[HSE06 ΔSCF on r²SCAN+rVV10 geometries] clean (10-10) surface of AlN, Al atom (in C2H6Al; bonded to 2 C, and to 2 N of the surface) of reacted AlMe3 (split into C2H6Al (on Al and N) and CH3 (on Al)), adsorbate coverage of 1.08 per nm² (remark: its lab check passed, but had no case like this; its calibration, in a metal, may not carry over; other products may be lower): Al 2p3/2 XPS peak position on a binding-energy scale zeroed at the adsorbate-free surface's vacuum level and calibrated with one measured line = 78.49 eV
[HSE06 ΔSCF on r²SCAN+rVV10 geometries] a-Al2O3 with F coverage of 7.2 nm⁻², surface Al atom (bonded to F and 3 O, and to N of the adsorbate; 1.5 Å below the adsorbate-free surface's top heavy atom) beside intact adsorbed SiMe3(NMe2), adsorbate coverage of 0.90 per nm² (remark: its lab check passed, but had no case like this; one small patch, and a learned potential made the glass; the surface is metastable, as it has a lower form; its calibration, in a metal, may not carry over; a bond of the surface opens): Al 2p3/2 XPS peak position on a binding-energy scale zeroed at the adsorbate-free surface's vacuum level and calibrated with one measured line = 81.73 eV
[r²SCAN ΔSCF on r²SCAN+rVV10 geometries] clean (110) surface of RuAl, Al atom (bonded to 3 Cl, and to 2 Ru and Al of the surface) of intact adsorbed AlCl3, adsorbate coverage of 1.00 per nm² (remark: its lab check passed, but had no case like this; its calibration, in a metal, may not carry over; at best metastable, as a reacted form is lower): Al 2p3/2 core-level binding energy relative to EF (calibrated against one experimental peak) = 73.93 eV
[PBEsol ΔSCF on r²SCAN+rVV10 geometries] bare NiAl(110), surface Al atom (bonded to 6 Ni and 4 Al, and to Cl of the adsorbate; 0.1 Å above the adsorbate-free surface's top heavy atom) beside intact adsorbed MoOCl4, coverage 1.08 per nm² (remark: its lab check passed, but had no case like this; may be in another magnetic state; its calibration, in a metal, may not carry over; at best metastable, as a reacted form is lower): Al 2p3/2 core-level binding energy relative to EF (calibrated against one experimental peak) = 72.83 eV
[PBEsol ΔSCF on r²SCAN+rVV10 geometries] α-cristobalite SiO2(101) surface with 4.9 single silanol groups per nm², Al atom (bonded to 3 F, and to O of the surface) of intact adsorbed AlF3, adsorbate coverage of 0.61 per nm² (remark: its lab check passed, but had no case like this; its calibration, in a metal, may not carry over): Al 2p3/2 XPS peak position on a binding-energy scale zeroed at the adsorbate-free surface's vacuum level and calibrated with one measured line = 80.96 eV
[RPBE ΔSCF on r²SCAN+rVV10 geometries] pristine aluminum (111) substrate, surface Al atom (bonded to 9 Al, and to Mo of the adsorbate; 1.5 Å below the adsorbate-free surface's top heavy atom) beside the adsorbed product of the step MoCl4* → MoCl3* + Cl* (earlier: MoCl5 dissociates at its bond to Cl), adsorbate coverage of 0.91 per nm² (remark: its lab check passed, but had no case like this; the product may have lower forms): Al 2p3/2 core-level binding energy relative to EF (calibrated against one experimental peak) = 72.70 eV, Al 2p3/2 relative binding energy (substrate line set to zero) = 0.06 eV